First-principles data

| Compound | Space group | Case | Functional | Mean separation ⟨d⟩ between cobalt and its 10 closest neighbors [Å] |
|---|---|---|---|---|
| CoPdGe₂ | #26 | 1 + 1 superlattice | DFT-r2SCAN | 2.582 |